Calculations on CrH16C8O2Br2 [P-1, #2] with r2SCAN+rVV10 yield an elastic tensor component C44 of 17.8 GPa, an elastic tensor component C55 of 6.0 GPa, an elastic tensor component C66 of 9.1 GPa, an elastic tensor component C14 of -0.3 GPa, an elastic tensor component C15 of 0.2 GPa and an elastic tensor component C16 of -1.1 GPa.

Calculations on La5NO2S4 [C2/m, #12] with r2SCAN yield a N 2p PDOS per atom integrated over occupied states of 3.9, an occupied N 2p band center relative to the valence band maximum of -0.92 eV, a S 3p PDOS per atom integrated over occupied states of 4.7 and an occupied S 3p band center relative to the valence band maximum of -2.15 eV.

Calculations on BaP2Se8Sn [P-3, #147] with r2SCAN+rVV10 yield an energy spacing of the two uppermost valence bands of 0.33 eV.

Calculations on YPt2ZnGa [I-4m2] with r2SCAN yield a Ga 4s PDOS per atom integrated over occupied states of 1.3, a centre of gravity of the occupied Ga 4s states with respect to the Fermi energy of -7.03 eV, a Ga 4p PDOS per atom integrated over occupied states of 2.5 and a centre of gravity of the occupied Ga 4p states with respect to the Fermi energy of -3.94 eV.